Calculated properties

When the (11-20) surface of Sc2Al [P63/mmc] (7.3 Å film) is calculated with DFT (LDA) (remark: doubtful: it includes the strain energy of another functional's geometry), the surface energy per unit area is 1.49 J/m².
We ran optB88-vdW on the (0001) surface of Rh2O3 [R-3c] (9.2 Å film) and found that its surface energy per unit area is 1.62 J/m².
When an AlGa3P2As2(010) slab [Cm] (5.9 Å film) is calculated with revPBE (remark: doubtful: it includes the strain energy of another functional's geometry), the surface energy per unit area is 0.61 J/m².
We ran SevenNet-0 (machine-learned potential) on a TaTiCN(11-20) slab [R3m] (9.2 Å film) and found that its surface energy per unit area is 2.42 J/m².
We ran PET-OMAD-S (machine-learned potential) on a CuIr2(101) slab [I4/mcm] (3.5 Å film) and found that its surface energy per unit area is 1.69 J/m².
When a (101) slab of paratellurite (tellurium dioxide) (8.1 Å film) is calculated with DFT-PBEsol, the surface energy per unit area is 0.38 J/m².
We ran DFT-PBE on the (110) surface of Ni2AlSb [Pmm2] (9.6 Å film) and found that its surface energy per unit area is 0.58 J/m².
When a CuNi(110) slab [C2/m] (4.7 Å film) is calculated with WC (remark: doubtful: it includes the strain energy of another functional's geometry), the surface energy per unit area is 2.80 J/m².
We ran PET-OMAD-S (machine-learned potential) on a (11-20) slab of dibarium nitride (Ba2N) [R-3m] (10.1 Å film) and found that its surface energy per unit area is 0.25 J/m².
We ran MACE-MPA-0 (machine-learned potential) on a Hf2SrBaO6(100) slab [I-42m] (8.7 Å film) and found that its surface energy per unit area is 1.20 J/m².
We ran DFT-PBE on the (110) surface of TaWO4 [I41md] (9.8 Å film) (remark: doubtful: it includes the strain energy of another functional's geometry) and found that its surface energy per unit area is 1.21 J/m².
We ran PBE+D3(BJ) on a 15R-zinc sulfide(11-20) slab [R3m] (7.7 Å film) (remark: doubtful: it includes the strain energy of another functional's geometry) and found that its surface energy per unit area is 0.74 J/m².
We ran rSCAN on the (010) surface of α-Bi2O3 [P21/c] (12.1 Å film) (remark: doubtful: it includes the strain energy of another functional's geometry) and found that its surface energy per unit area is 0.34 J/m².
We ran PET-OMat-S (machine-learned potential) on a PtSeTe(11-20) slab [P3m1] (9.8 Å film) and found that its surface energy per unit area is 0.78 J/m².
We ran rev-vdW-DF2 on a hexagonal Pd2Ge(10-10) slab (17.3 Å film) (remark: doubtful: it includes the strain energy of another functional's geometry) and found that its surface energy per unit area is 1.50 J/m².
When an Al2GaP2As(010) slab [Imm2] (5.9 Å film) is calculated with DFT-PBEsol (remark: doubtful: it includes the strain energy of another functional's geometry), the surface energy per unit area is 1.05 J/m².